Calculated properties

| crystal | symmetry | theory | V/N [Å3/atom] |
|---|---|---|---|
| BaRh2Sn | P63/mmc | DFT (r2SCAN) | 25 |